Calculated properties

At the HSE06 level, O_N in Si₂N₂O (space group No. 36) (charge -2, spin 1/2, about C1 symmetry, nucleus: N with 3 Si at 1.71 to 1.82 Å, 1.82 Å from the atom with the most spin) (remark: this charge is never the stable one) shows a p contribution to the site's PAW-sphere spin magnetisation of 0.022 electrons.